| Crystal | Space group | Case | Functional | Remark | Electron effective mass m* [mₑ] |
|---|---|---|---|---|---|
| triclinic SrAsP₂ | P1̄ | - | PBEsol | doubtful: the gap is so narrow that the bands may be inverted | 0.32 |
| orthorhombic CClF₃ | Cmc2₁ | at 3 GPa | MS0 | - | 2.45 |
| monoclinic PbBr₄ | C2/c | at 8 GPa | mBEEF | doubtful | 1.21 |
| BiAsSe3 | P21/m | - | PBEsol | - | 0.24 |
| monoclinic Ag₂CdSiS₂Se₂ | C2 | -1.6% uniaxial strain along [010] | r2SCAN | - | 0.17 |
| orthorhombic PbCdSe₂ | Pmc2₁ | - | PBEsol | - | 0.45 |
| high-temperature BaSiO₃ | - | at 1.5 GPa | PBEsol | - | 0.42 |
| cubic Hf₃N₄ | I4̄3d | +1.2% uniaxial strain along [111] | HISS | - | 0.38 |
| orthorhombic KLaHf₂O₆ | Amm2 | - | BLYP | - | 0.71 |
| Hg2SiTe4 | I-42m | - | PBEsol | - | 0.08 |
| monoclinic Y₂TaNbN₄O₂ | Pm | - | LDA | doubtful | 1.13 |
| C2H6Cl5TaTe | Cmc21 | at 4 GPa | r2SCAN+D3(BJ) | doubtful | 2.89 |